Simulation summary

OFR2 run on orthorhombic Ag2AlTe4Zn in Fmm2 (remark: doubtful: it includes the strain energy of another functional's geometry) finished: total energy with respect to the I-4-ordered phase = -1.884 meV per atom
MS-B86bl run on Cu2CrGeSe4 in I-42m finished: computed energy gap = 0.00 eV